Simulation summary

Q: What does r²SCAN give for interstitial C near the interface of SiO2 on 4H-SiC(11-20) (2.5 Å into the amorphous SiO2 from interface 2, bonded to 2 O + 1 Si at charge +2, bonded to 2 O + 1 Si at charge -2) (remark: one site in one model; includes a wider rearrangement of the stack; its rebonding leaves an atom further out short of a bond; the same calculation in HSE06 missed its lab check)?
A: The effective electron correlation energy, U_eff, of the defect in charge state -1 is 0.47 eV.

Q: What does r2SCAN+rVV10 give for the etch step *Al + *OH + HF(g) → *Al-F + H2O(g) (HF turning OH into H2O) on amorphous Al$_2$O$_3$ (7.2 OH/nm²) (1.11 nm² cell) (remark: one patch of a glass that a learned potential made; other bonds change too; the surface is metastable, as it has a lower form)?
A: The Bader charge on the reacting O atom in the transition state is -1.37 e, the Bader charge on the reacting F atom in the transition state is -0.82 e and the Bader charge on the reacting H atom in the transition state is 0.69 e.

Task: estimate the optB86b-vdW result for a parallel GaSe bilayer along the AbbA BccB → AbbA CaaC sliding path (under a vertical pressure of 2 GPa, sites lettered from the bottom, anions in capitals) (remark: not checked against measurements; sensitive to the choice of valence shells).
Answer: energy barrier to lateral sliding of the layers 32.31 meV per unit cell, interlayer sliding barrier per unit area 2.621 meV Å⁻² and critical shear stress for interlayer sliding 602 MPa

Q: What does r²SCAN give for N$_{\mathrm{O}}$–P$_{\mathrm{Si}}$ in hafnon (HfSiO$_4$) (charge 0, Cs symmetry, local vibrational mode: the highest of 2, mainly a stretch of P-N) (remark: its lab check passed, but had no case like this)?
A: The ω$_{harm}$ is 1204 cm⁻¹ and the ν̃_harm (¹⁴N → ¹⁵N at the defect's N) is 1178 cm⁻¹.